Simulation summary

Calculations on YNbO4 (space group P-1) with DFT-PBEsol yield a harmonic mean of the directional hole effective masses of 1.868 m_0 and an energy relative to the P4̄m2 phase of -177.2 meV per atom.

With PET-OMat-S (machine-learned potential), we obtain for In₂N₇Sc₅ (space group I4/mmm) (uniaxial [001] strain of +0.75%) an E_strain of 0.452 meV per atom and a uniaxial normal stress (compression negative) of 1.660 GPa.

Calculations on BiSn₅ (space group R3̄m) (in the unit cell of In₅Bi) with DFT-PBE yield a ⟨dNN⟩ of 3.122 angstrom and a mean first-shell distance ⟨R⟩ for the Sn site of 3.316 angstrom.

Calculations on As₃I₃Sb₄ (space group Cm) (uniaxial [001] strain of +1.5%) with DFT (LDA) yield a density of states within about 0.2 eV of the Fermi energy of 0.171 states/eV per atom.

Calculations on ordered CaMo₀.₅W₀.₅O₄ (space group I4̄) with DFT-PBE yield a density of 5.028 g cm⁻³, a ⟨dNN⟩ of 1.906 angstrom, a lattice parameter along the a axis of 5.288 angstrom, a c-axis lattice parameter of 11.52 angstrom and a mean bond length between the Ca site and its 8 nearest neighbours of 2.486 angstrom.

Calculations on AgLaO₂ (space group R3̄m) (uniaxial [0001] strain of +2%) with DFT (LDA) (remark: without LO-TO splitting) yield a highest phonon wavenumber at q = 0 (without LO–TO splitting) of 584 1/cm.

Calculations on CGe₅Si₅Sn (space group Cm) with PET-OMAD-S (machine-learned potential) yield a ΔEf of 0.11 eV/atom.

With DFT-PBE, we obtain for Al₂O₆ScY (space group I4̄2m) a harmonic mean of the directional hole effective masses of 1.084 m_0.

With DFT-PBE, we obtain for CGeO₄ (space group C2) a mean atomic volume of 14.5 Å³/atom.

Calculations on a sheet of ordered MoS₁.₅Se₀.₅ with HSEsol (remark: doubtful) yield an electron affinity (EA) of 3.76 eV.

Calculations on ScAlIn2N4 (space group P2/m) (-1% biaxial strain in the (001) plane) with PET-OMAD-S (machine-learned potential) yield an E_strain of 3.054 meV per atom and an average in-plane normal stress (+ tensile, − compressive) of -4.405 GPa.

Calculations on S₂Sn (space group I4̄2d) ((001)-plane biaxial strain: +2.4%) with DFT-PBE yield a mean atomic volume of 31.6 Å³/atom.